Crystal; Symmetry; System; Functional; Remark; Result
alpha-quartz SiO2; P3221; C on Si's site next to interstitial Cu, charge +2, spin 1/2, about C1 symmetry, nucleus: O with 1 Si at 1.61 Å and 1 Cu at 1.80 Å, 1.8 Å from the atom with the most spin; DD-PBE0 on HSE06 geometries; -; "isotropic ¹⁷O hyperfine coupling a -19.0 MHz; axial ¹⁷O hyperfine coupling b (A∥ = a + 2b) -13.9 MHz; net spin on the atom (in its Voronoi cell) 0.073 electrons"
monoclinic HfO2; No. 14; Si–O complex (Si_Hf–O_i), charge -1, spin 1/2, about C1 symmetry, nucleus: O with 1 Si at 1.63 Å and 1 Hf at 2.23 Å, part of the defect, 1.98 Å from the atom with the most spin; HSE06; this charge is never the stable one; "isotropic ¹⁷O hyperfine coupling a -92.5 MHz; axial ¹⁷O hyperfine coupling b (A∥ = a + 2b) -79.0 MHz; quadrupole coupling eQVzz/h of ¹⁷O -6.53 MHz; field-gradient asymmetry η 0.71; net spin on the atom (in its Voronoi cell) 0.464 electrons; net s spin on the atom (in its PAW sphere) 0.014 electrons"
alpha-Al2O3; No. 167; interstitial H (H_i), charge 0, spin 1/2, about S6 symmetry, nucleus: O with 4 Al at 1.86 to 1.98 Å and 1 H at 2.03 Å, 2.03 Å from the atom with the most spin, mean of 6 alike; PBEsol on HSE06 geometries; this charge is never the stable one; "isotropic ¹⁷O hyperfine coupling a -37.5 MHz; axial ¹⁷O hyperfine coupling b (A∥ = a + 2b) -9.50 MHz; quadrupole coupling eQVzz/h of ¹⁷O 2.06 MHz; net spin on the atom (in its Voronoi cell) 0.055 electrons"